Task: estimate the r2SCAN+rVV10 result for the PbTi2O6(10-11) surface (P-31m, trigonal).
Answer: surface energy 1.1 J m-2

Task: estimate the r²SCAN result for Ni2BeB3 (Cmcm, orthorhombic).
Answer: net magnetic moment μ 0.0 μB/atom

Task: estimate the PBE0 result for Li3BaCaPN4 (P2_1, monoclinic).
Answer: net magnetic moment μ 0.0 μB/atom

Task: estimate the vdW-DF3-opt2 result for aluminum sulfide (R32, rhombohedral) (anion: S).
Answer: ΔE_rxn for hydrolytic decomposition yielding H2S -1.10 eV per H₂O